When Ca4ZnO5 (space group I4) is calculated with PBEsol, with the gap widened to HSE06's, the ion-clamped dielectric constant (Eg increased to the HSE06 value) is 3.6 and the static dielectric constant ε0 with a scissor correction to the HSE06 gap is 26.5.
When a (213̄1)-oriented surface of MnAs₂O₆ (space group P3̄1m) is calculated with r2SCAN+U, the surface energy σ is 1.16 J/m^2.
We ran r²SCAN on tetragonal TmAgTe₂ and found that its shear modulus is 24 GPa and its modulus of elasticity is 61 GPa.
We ran r2SCAN+rVV10 on a (201)-oriented surface of In₃Te₂Se₂ (space group C2/m) and found that its surface energy σ is 0.36 J/m^2.